DFT results

We ran PBEsol on CrNbN2 (R-3m) (at 10 GPa) and found that its D(E) averaged from about 0.2 eV below to about 0.2 eV above EF is 0.485 states/eV per atom, its average electron speed at the Fermi level is 5.158 10⁵ m/s, its spin polarisation near the Fermi level is -3.07 % and its largest single-site spin moment (m_max) is 1.668 Bohr magnetons. When intermetallic MnCoNi₂ (Pmmm) (-2.4% equibiaxial strain in (001), other strain components zero) is calculated with PBEsol (remark: not the ground state), the D(E) averaged from about 0.2 eV below to about 0.2 eV above EF is 1.433 states/eV per atom, the average electron speed at the Fermi level is 1.826 10⁵ m/s, the spin polarisation near the Fermi level is 6.07 %, the largest single-site spin moment (m_max) is 2.169 Bohr magnetons, the elastic strain energy is 20.52 meV atom⁻¹ and the average of the two in-plane principal stresses (tension taken as positive) is -12.60 GPa. When intermetallic CoAuSn₄ (C2/m) is calculated with LDA (VWN), the D(E) averaged from about 0.2 eV below to about 0.2 eV above EF is 0.644 states/eV per atom, the spin polarisation near the Fermi level is -6.98 % and the largest single-site spin moment (m_max) is 0.435 Bohr magnetons. When purple plague (AuAl2) (Fm-3m) (-0.8% uniaxial strain along [001]) is calculated with PBE, the D(E) averaged from about 0.2 eV below to about 0.2 eV above EF is 0.306 states/eV per atom, the average electron speed at the Fermi level is 10.84 10⁵ m/s, the elastic strain energy is 0.224 meV atom⁻¹ and the σ_uniaxial (tensile > 0) is -0.511 GPa. We ran PBEsol on In₂PSb (R3m) (under 4 GPa pressure) (remark: doubtful) and found that its D(E) averaged from about 0.2 eV below to about 0.2 eV above EF is 0.055 states/eV per atom. When the tantalum niobium tungsten carbide Ta₂NbWC₃ (R3m) (under 10 GPa pressure) is calculated with PBE, the D(E) averaged from about 0.2 eV below to about 0.2 eV above EF is 0.217 states/eV per atom. When the potassium lanthanum platinum antimonide KLaPt₂Sb₂ (Pmm2) is calculated with vdW-DF-cx, the D(E) averaged from about 0.2 eV below to about 0.2 eV above EF is 0.558 states/eV per atom. We ran PBE on face-centered cubic Au (+1.6% (001) biaxial strain) and found that its D(E) averaged from about 0.2 eV below to about 0.2 eV above EF is 0.283 states/eV per atom and its average electron speed at the Fermi level is 13.49 10⁵ m/s. When the potassium zirconium molybdenum oxide K₂ZrMoO₆ (P4/mmm) (under 6 GPa pressure) is calculated with PBEsol, the D(E) averaged from about 0.2 eV below to about 0.2 eV above EF is 0.113 states/eV per atom. We ran PBEsol on the molybdenum nitride MoN (P6₃/mmc) and found that its D(E) averaged from about 0.2 eV below to about 0.2 eV above EF is 0.380 states/eV per atom and its relative energy E_rel (reference: P63mc structure) is 10.44 meV atom⁻¹. When the ruthenium silicide RuSi₂ (Fm3̄m) (in the CoSi₂ lattice) is calculated with AM05+SOC, the D(E) averaged from about 0.2 eV below to about 0.2 eV above EF is 0.593 states/eV per atom and the average electron speed at the Fermi level is 6.405 10⁵ m/s. We ran r²SCAN on the lithium aluminum niobium oxide LiAlNb₂O₆ (Pmm2) (under 2 GPa pressure) and found that its D(E) averaged from about 0.2 eV below to about 0.2 eV above EF is 0.332 states/eV per atom. When the cadmium aluminum tin oxide CdAl₂SnO₆ (P6̄m2) is calculated with LDA, the D(E) averaged from about 0.2 eV below to about 0.2 eV above EF is 0.107 states/eV per atom. We ran PBE on the titanium molybdenum germanide TiMoGe₂ (P6̄m2) (+2.4% (0001) biaxial strain) and found that its D(E) averaged from about 0.2 eV below to about 0.2 eV above EF is 0.694 states/eV per atom, its average electron speed at the Fermi level is 3.479 10⁵ m/s, its elastic strain energy is 7.639 meV atom⁻¹ and its average of the two in-plane principal stresses (tension taken as positive) is 2.751 GPa. When a 2D sheet of tantalum niobium sulfide Ta₃NbS₈ (isotropic in-plane strain of +1%) is calculated with r²SCAN, the D(E) averaged from about 0.2 eV below to about 0.2 eV above EF is 0.598 states/eV per atom, the elastic strain energy is 3.410 meV atom⁻¹ and the mean in-plane stress (σxx + σyy)/2 (negative in compression) is 1.652 N/m. We ran LDA on CdPbPCl (P3m1) and found that its D(E) averaged from about 0.2 eV below to about 0.2 eV above EF is 0.245 states/eV per atom. We ran PBEsol on cubic CoZrF₆ (+2% (110) biaxial strain) and found that its D(E) averaged from about 0.2 eV below to about 0.2 eV above EF is 0.924 states/eV per atom, its spin polarisation near the Fermi level is -100 %, its largest single-site spin moment (m_max) is 2.560 Bohr magnetons, its elastic strain energy is 4.604 meV atom⁻¹ and its average of the two in-plane principal stresses (tension taken as positive) is 2.286 GPa. When ZrN (P63/mmc) is calculated with PBEsol, the D(E) averaged from about 0.2 eV below to about 0.2 eV above EF is 0.258 states/eV per atom. We ran LDA on ZnGeS2 (R-3m) and found that its D(E) averaged from about 0.2 eV below to about 0.2 eV above EF is 0.114 states/eV per atom. We ran r²SCAN on intermetallic WRuIrCo (Pmmm) (-0.75% [100] uniaxial strain) and found that its D(E) averaged from about 0.2 eV below to about 0.2 eV above EF is 0.479 states/eV per atom and its average electron speed at the Fermi level is 5.000 10⁵ m/s. When intermetallic RuIr (P6̄m2) (-2% (0001) biaxial strain) is calculated with PBE, the D(E) averaged from about 0.2 eV below to about 0.2 eV above EF is 0.916 states/eV per atom, the average electron speed at the Fermi level is 5.616 10⁵ m/s, the elastic strain energy is 27.18 meV atom⁻¹ and the average of the two in-plane principal stresses (tension taken as positive) is -16.19 GPa. When intermetallic Ag₂CuSn (P3m1) (under 20 GPa pressure) is calculated with r2SCAN+rVV10, the D(E) averaged from about 0.2 eV below to about 0.2 eV above EF is 0.281 states/eV per atom and the average electron speed at the Fermi level is 9.793 10⁵ m/s. We ran PBE+D3(BJ) on Sb2AsPF (C2/m) (+2% biaxial strain in the (001) plane) and found that its D(E) averaged from about 0.2 eV below to about 0.2 eV above EF is 0.169 states/eV per atom, its elastic strain energy is 4.210 meV atom⁻¹ and its average of the two in-plane principal stresses (tension taken as positive) is 1.555 GPa. When epsilon-FeSi-type NiSi (-4.5% [111] uniaxial strain) is calculated with LDA (remark: doubtful: the k-mesh, or the interpolation on it, may be too coarse), the D(E) averaged from about 0.2 eV below to about 0.2 eV above EF is 0.348 states/eV per atom.